{"compound": "Ni7PdAl4", "space_group": "No. 6", "method": "HISS", "electronic density of states near the Fermi level (within about 0.4 eV) [states/eV per atom]": 0.337}
{"compound": "TaCo6Ti5", "space_group": "No. 65", "system": "on the lattice of TaCo6Al5", "method": "DFT (PBEsol)", "electronic density of states near the Fermi level (within about 0.4 eV) [states/eV per atom]": 1.241}
{"compound": "Sb2AsTe", "space_group": "No. 12", "system": "+3% shear strain between [010] and [100]", "method": "r2SCAN-L", "electronic density of states near the Fermi level (within about 0.4 eV) [states/eV per atom]": 0.573}
{"compound": "Al2Ga2N2PAs", "space_group": "No. 6", "method": "TM", "electronic density of states near the Fermi level (within about 0.4 eV) [states/eV per atom]": 0.092}
{"compound": "Sn3Ge7C6", "space_group": "No. 160", "method": "r2SCAN meta-GGA", "electronic density of states near the Fermi level (within about 0.4 eV) [states/eV per atom]": 0.128}
{"compound": "Zr3Ta5N6", "space_group": "No. 12", "system": "on the lattice of Ta5Nb3N6", "method": "r2SCAN meta-GGA", "electronic density of states near the Fermi level (within about 0.4 eV) [states/eV per atom]": 0.385, "Voigt–Reuss–Hill shear modulus [GPa]": 152.6, "polycrystalline Young's modulus (Hill) [GPa]": 399.7, "ν_H": 0.310, "longitudinal acoustic velocity (polycrystalline average) [km/s]": 6.605, "v_t (polycrystal) [km/s]": 3.467}
{"compound": "HfZr2TiN4", "space_group": "Pmm2", "method": "DFT (PBEsol)", "electronic density of states near the Fermi level (within about 0.4 eV) [states/eV per atom]": 0.353, "E − E(Pmmm ordering) [meV/atom]": -9.641}
{"compound": "Ti2Co4GaAl", "space_group": "No. 123", "system": "P4/mmm order with 67% unlike pairs", "method": "r2SCAN meta-GGA", "electronic density of states near the Fermi level (within about 0.4 eV) [states/eV per atom]": 0.328, "spin polarization P close to the Fermi level [%]": 81.40, "highest spin moment of any atom [Bohr magnetons]": 0.865, "energy relative to the P4/mmm ordering with 100% unlike pairs [meV/atom]": 94.69}
{"compound": "Cd3Zn8", "space_group": "C2/m", "system": "on the lattice of Au3Zn8", "method": "HSE06 hybrid DFT", "electronic density of states near the Fermi level (within about 0.4 eV) [states/eV per atom]": 0.267}
{"compound": "TaVIr10", "space_group": "No. 44", "system": "+2.4% biaxial strain in the (001) plane", "method": "DFT (PBEsol)", "electronic density of states near the Fermi level (within about 0.4 eV) [states/eV per atom]": 0.909, "strain energy per atom [meV/atom]": 32.16, "average in-plane normal stress (+ tensile, − compressive) [GPa]": 14.49}
{"compound": "Zr8Ir5RhMn2", "space_group": "No. 8", "method": "DFT (PBEsol)", "electronic density of states near the Fermi level (within about 0.4 eV) [states/eV per atom]": 0.850, "spin polarization P close to the Fermi level [%]": -23.26, "highest spin moment of any atom [Bohr magnetons]": 2.669}
{"compound": "Ru2PdNiSiGe3", "space_group": "No. 1", "system": "P1 order with 50% unlike pairs", "method": "HSE12s", "electronic density of states near the Fermi level (within about 0.4 eV) [states/eV per atom]": 0.237}
{"compound": "Y8Te3", "space_group": "No. 166", "method": "optB88-vdW", "electronic density of states near the Fermi level (within about 0.4 eV) [states/eV per atom]": 1.189}
{"compound": "Ba3Al2GeSi", "space_group": "No. 15", "method": "optPBE-vdW", "electronic density of states near the Fermi level (within about 0.4 eV) [states/eV per atom]": 0.491, "E − E(Imm2 ordering) [meV/atom]": -0.269}
{"compound": "La8Hg2Ag", "space_group": "No. 12", "method": "DFT (PBEsol)", "electronic density of states near the Fermi level (within about 0.4 eV) [states/eV per atom]": 1.155}
{"compound": "SnZnGe2O6", "space_group": "No. 146", "system": "R3 order with 100% unlike pairs", "method": "DFT (PBEsol)", "electronic density of states near the Fermi level (within about 0.4 eV) [states/eV per atom]": 0.133}
{"compound": "RhNiSi3Ge", "space_group": "No. 6", "method": "r2SCAN meta-GGA", "remark": "doubtful: the average over energy may be far from the value at the Fermi level itself, and can even change the other way", "electronic density of states near the Fermi level (within about 0.4 eV) [states/eV per atom]": 0.222}
{"compound": "Ni2CuAuTe8", "space_group": "No. 12", "method": "OFR2", "electronic density of states near the Fermi level (within about 0.4 eV) [states/eV per atom]": 0.555}
{"compound": "ZrNbZn6", "space_group": "No. 38", "method": "r2SCAN+SOC", "electronic density of states near the Fermi level (within about 0.4 eV) [states/eV per atom]": 0.480}
{"compound": "Ba2CuAuAs2", "space_group": "No. 12", "method": "mBEEF", "electronic density of states near the Fermi level (within about 0.4 eV) [states/eV per atom]": 0.130}
{"compound": "Sc2CrAuC", "space_group": "No. 65", "system": "spins parallel", "method": "WC", "electronic density of states near the Fermi level (within about 0.4 eV) [states/eV per atom]": 0.675, "spin polarization P close to the Fermi level [%]": -10.49, "highest spin moment of any atom [Bohr magnetons]": 1.520}
{"compound": "NbTa5Mo6", "space_group": "Immm", "system": "+1.8% shear strain between [001] and [010]", "method": "DFT (PBEsol)", "electronic density of states near the Fermi level (within about 0.4 eV) [states/eV per atom]": 0.711, "strain energy per atom [meV/atom]": 1.220, "shear component of the stress tensor [GPa]": 1.293}
{"compound": "Cu4SnPbS4Se2", "space_group": "No. 8", "method": "r2SCAN meta-GGA", "electronic density of states near the Fermi level (within about 0.4 eV) [states/eV per atom]": 0.375}
{"compound": "Sn4Cd2S3Te3", "space_group": "No. 156", "method": "DFT (PBEsol)", "electronic density of states near the Fermi level (within about 0.4 eV) [states/eV per atom]": 0.158}